First-principles data

The (11-20) surface of Zn4SSe3 (P3m1) (5.9 Å film) was studied in HSE06 hybrid DFT, where its calculated band gap equals 3.4 eV.

Within DFT (PBEsol), V4AlSe8 (001) (#216) (10.1 Å thick) is found to have a net moment of 0.4 μB per atom.

A neutral Fe vacancy in FeVO4 (Imma) (24-atom cell) was studied in DFT-LDA (remark: doubtful: the moment doesn't fit the electron count, so bands are partly filled on this k-mesh), where its net spin moment of the cell equals 4.285 μB and its largest spin moment on one atom equals 2.396 μB.

La3FeC3 (001) (#63) (13.6 Å thick) was studied in HSE12s, where its calculated band gap equals 0.0 eV.

Within MACE-MPA-0 (machine-learned potential), a neutral V_Li center (next to 3 Li and 3 N) in Li6NCl3 (#164) (40 atoms per supercell, pure elements as reference) is found to have a defect formation energy of 0.9 eV.

AuAg2Sn2 (#107) was studied in r2SCAN meta-GGA, where its volume equals 21 Å³ per atom.

Within DFT (PBEsol), Nb2TeS2 (Cm) is found to have an energy of formation of -0.9 eV per atom.

Within r2SCAN meta-GGA, BaPt2As2 (I4/mmm) is found to have a lattice constant a of 4.539 Å and a lattice constant c of 20.41 Å.

Within r²SCAN-L, a neutral B_i center in TaWSi4 (#12) (36 atoms per supercell, pure elements as reference) (remark: doubtful: it includes the strain energy of another functional's geometry) is found to have a defect formation energy of 0.9 eV.

MnCo5 (#38) was studied in DFT-LDA (remark: doubtful: it includes the strain energy of another functional's geometry), where its energy of formation equals 0.0 eV per atom.

Within DFT (PBEsol), a Cl_As center in ZB GaAs (1 of 27 replaced) is found to have a calculated gap between filled and empty levels of 0.000 eV.

BaSrZnP2 (100) (#36) (6.4 Å thick) was studied in r2SCAN meta-GGA, where its calculated band gap equals 1.4 eV.

The (10-10) surface of Sc4PdNi3 (R-3m) (3.9 Å film) was studied in r2SCAN meta-GGA, where its work function equals 2.9 eV.

Within HSEsol, the (010) surface of Ga3NP2 (Imm2) (16.4 Å film) is found to have an ionization potential of 5.7 eV.

Pd2Se3 (0001) (#167) (10.9 Å thick) was studied in DFT-LDA (remark: doubtful: it includes the strain energy of another functional's geometry), where its surface energy equals 0.3 J/m².

A sheet of HfTeSe4 (P2/m) (4 layers) was studied in LAK, where its ionization potential equals 5.6 eV.

The (11-20) surface of MgBe2Zn2S5 (R3m) (3.7 Å film) was studied in DFT (PBEsol), where its surface energy equals 0.4 J/m².

CsThS2F (010) (#11) (8.4 Å thick) was studied in HSE06 hybrid DFT, where its surface energy equals 0.6 J/m².

ScPdAg (110) (#107) (9.7 Å thick) was studied in mBEEF (remark: doubtful: it includes the strain energy of another functional's geometry), where its surface energy equals 1.1 J/m².

Within SCAN, a neutral Li interstitial in SnGe5 (P63mc) (48-atom cell, Ge-rich) (remark: doubtful: it includes the strain energy of another functional's geometry) is found to have a defect formation energy of -0.2 eV.

La2Rh3ZnSi4 (#115) was studied in r2SCAN meta-GGA, where its lattice constant a equals 4.232 Å and its lattice constant c equals 9.963 Å.

Ti5Cr (#65) was studied in MACE-MPA-0 (machine-learned potential), where its lowest optical phonon at the zone centre (negative if imaginary) equals 92.73 cm⁻¹.

Within r²SCAN+rVV10, a neutral Se_i center in Re2SeTe3 (#2) (36-atom host supercell) is found to have a largest shift of a host atom of 0.283 Å.

Within PET-OMAD-S (machine-learned potential), YScIn2N4 (100) (#119) (7.1 Å thick) is found to have a surface energy of 0.9 J/m².